Compound	Symmetry	Case	Theory	Result
sapphire (Al2O3)	-	substitutional Nb impurity at the Al site, in the q = +2 charge state	DFT-r2SCAN	Nb–O distance to the 3 nearest O neighbors 1.89 Å; Nb–O stretching force constant for the 3 nearest O neighbors 18.7 eV/Å²; niobium–oxygen separation for the 4th to 6th closest neighbouring oxygen atoms 2.05 Å; bond-stretching force constant k between Nb and its 4th through 6th closest O atoms 6.1 eV/Å²
MgO	Fm-3m	Nb on Mg's site, charge +3	DFT-r2SCAN	Nb–O distance to the 6 nearest O neighbors 1.99 Å; Nb–O stretching force constant for the 6 nearest O neighbors 8.7 eV/Å²
bixbyite In2O3	Ia-3	substitutional Nb impurity at the In site, indium site of C2 point symmetry, defect with charge +2 e	DFT-r2SCAN	Nb–O distance to the 2 nearest O neighbors 1.95 Å; Nb–O stretching force constant for the 2 nearest O neighbors 10.2 eV/Å²; distance from Nb to each of its 3rd to 4th closest O neighbors 1.96 Å; radial force constant per pair for the 3rd to 4th shortest Nb–O distances 9.4 eV/Å²; niobium–oxygen separation for the 5th to 6th closest neighbouring oxygen atoms 2.16 Å; bond-stretching force constant k between Nb and its 5th through 6th closest O atoms 1.9 eV/Å²